First-principles data

- initially clean AlN(101̄0) with 2.2 nm⁻² of N replaced, each by 3 Br, reaction N(surface) + 3/2 Br2(g) → 3 Br(surface) + 1/2 N2(g), 0.93 nm^2 surface supercell: rev-vdW-DF2//r²SCAN+rVV10 (remark: not checked against measurements) mean ΔE_rxn from zero up to this coverage -4.98 eV